{"formula": "ZnSi₅P", "sg": "#12", "xc": "r²SCAN+rVV10", "theoretical density [g cm⁻³]": 2.87, "atomisation energy per atom [eV/atom]": 4.26}
{"formula": "NaIr₅Zn₂Al₂As", "sg": "#129", "xc": "DFT-r2SCAN", "theoretical density [g cm⁻³]": 12.46, "signed distance to the hull of all other phases (positive above) [meV/atom]": 29, "atomisation energy per atom [eV/atom]": 5.11, "N(EF) [per eV per atom]": 0.28}
{"formula": "LiAgBeSiS₄", "sg": "#82", "xc": "PBE0", "cell volume per atom [A^3/atom]": 18.5}
{"formula": "(011̄8) TaV₂C₂ surface", "sg": "#166", "xc": "DFT-r2SCAN", "work function [eV]": 3.76}
{"formula": "(1 1 0) LaZr₂N₄ surface", "sg": "#227", "xc": "DFT-r2SCAN", "surface energy γ [J/m2]": 1.02}
{"formula": "LiZnBe₂AlS₅", "sg": "#36", "xc": "r²SCAN+rVV10", "weighted surface energy of the Wulff shape [J/m2]": 0.57, "area fraction of the dominant facet family in the Wulff shape [%]": 42, "degree of flatness of the equilibrium particle shape": 1.98, "ΔEf (5 nm particle) [eV/atom]": -1.148}
{"formula": "TlY(C₂O₄)₂·4H₂O", "sg": "#88", "xc": "DFT-r2SCAN", "self-trapping energy EST of a hole [eV]": 1.22, "depth of the hole polaron level [eV]": 2.91}
{"formula": "Mn₂TaN₃", "sg": "#36", "xc": "DFT-r2SCAN", "theoretical density [g cm⁻³]": 7.09, "signed distance to the hull of all other phases (positive above) [meV/atom]": 11, "atomisation energy per atom [eV/atom]": 5.68}
{"formula": "(0 0 1) CaBi₆O₄(PO₄)₄ surface", "sg": "#2", "case": "against: InP", "xc": "DFT-r2SCAN", "remark": "about 1.2 eV more on a face of like energy", "ionisation energy I at the semilocal level [eV]": 6.04, "E_vac − E_CBM (semilocal DFT) [eV]": 1.88}
{"formula": "CrTi2O6", "sg": "Cmmm", "xc": "DFT-r2SCAN", "cell volume per atom [A^3/atom]": 10.1}
{"formula": "BaAc₂GeSe₂", "sg": "#59", "xc": "r²SCAN+rVV10", "theoretical density [g cm⁻³]": 6.65, "signed distance to the hull of all other phases (positive above) [meV/atom]": 19, "atomisation energy per atom [eV/atom]": 5.10, "N(EF) [per eV per atom]": 0.07}
{"formula": "Rb3Sc7Zr3S15", "sg": "Cm", "xc": "DFT-r2SCAN", "cell volume per atom [A^3/atom]": 23.5}